{"formula": "KNaTl2O2", "sg": "Cm", "xc": "WC", "hole effective mass mh* harmonically averaged over directions [mₑ]": 1.570}
{"formula": "GaInSe₃", "sg": "Cc, monoclinic", "xc": "HISS", "calculated smallest valence-to-conduction band gap at the same k-point [eV]": 2.159, "hole effective mass mh* harmonically averaged over directions [mₑ]": 0.418}
{"formula": "W2SnS4Se2", "case": "sheet", "xc": "PBE0@PBE", "remark": "doubtful", "E_vac − E_CBM [eV]": 4.44}
{"formula": "Ni₃Pt", "sg": "C2/m, monoclinic", "xc": "r²SCAN", "net magnetic moment μ [μB per atom]": 0.62, "measured": "Ni0.75Pt0.25 (alloy): saturation moment per atom 0.44 μB"}
{"formula": "Cu₈Ag(101̄1) surface", "sg": "R3̄, rhombohedral", "case": "d_slab = 15.1 Å", "xc": "r²SCAN", "work function φ [eV]": 4.35}
{"formula": "PbCu₄Pt₃", "sg": "P1̄, triclinic", "xc": "HISS", "calculated bandgap energy [eV]": 0.00}
{"formula": "Ni2BiSbO8", "sg": "Imm2", "xc": "vdW-DF-C09", "DOS near EF (about ±0.4 eV) [states/eV per atom]": 0.348, "spin polarization near the Fermi level [%]": -28.57, "maximum spin magnetic moment on a single atom [μ_B]": 0.771}
{"formula": "Sn₄PSe₃(100) surface", "sg": "I4/mmm, tetragonal", "case": "d_slab = 14.5 Å", "xc": "DFT-LDA", "work function φ [eV]": 4.57}
{"formula": "Al₄GaFe₇(101̄0) surface", "sg": "P3̄m1, trigonal", "case": "d_slab = 10.5 Å", "xc": "GGA-PBEsol", "γ_surf [J/m2]": 2.45}
{"formula": "MgKSbBr₅Cl", "sg": "P1, triclinic", "xc": "PET-OMat-S (machine-learned potential)", "formation enthalpy [eV/atom]": -1.38}
{"formula": "Al(001) surface", "sg": "P4₁32, cubic", "case": "d_slab = 8.7 Å", "xc": "mBEEF", "work function φ [eV]": 4.26, "measured": "Al (fcc, Fm-3m): work function 4.41 eV ((001) face)"}
{"formula": "IrTa", "sg": "P4/mmm, tetragonal", "case": "neutral H interstitial, Ta-rich case, periodic cell with 32 atoms", "xc": "vdW-DF-cx", "remark": "doubtful: it includes the strain energy of another functional's geometry", "E_form [eV]": 0.01}
{"formula": "hexagonal close-packed Ba(101̄0) surface", "case": "d_slab = 3.8 Å", "xc": "GGA-PBEsol", "DOS near EF (about ±0.2 eV) [states/eV per atom]": 3.060}
{"formula": "Nb₄TaZrN₆", "sg": "P3m1, trigonal", "case": "W substituting for Nb (site 4 of 4), on 1 of 16 sublattice sites", "xc": "HSE", "substitution energy [eV]": 2.39}
{"formula": "GaCu₂Ni₃", "sg": "Cmmm, orthorhombic", "xc": "HSE", "DOS near EF (about ±0.4 eV) [states/eV per atom]": 0.337}
{"formula": "Cu₃CaS₃", "sg": "R3̄, rhombohedral", "xc": "HSE", "DOS near EF (about ±0.4 eV) [states/eV per atom]": 0.469}